crystal; method; remark; excess energy of Si on a substitutional site over the most favorable Si configuration there [eV]; substitutional silicon–molybdenum vacancy pair energy relative to the most stable silicon state there [eV]; ΔE_int for Si (interstitial or interstitialcy, relative to the most stable Si state there) [eV]
Si diffusion along the Σ3 (110) twist grain boundary in bcc Mo; r²SCAN; this method missed its lab check; 0.00; 2.37; 3.69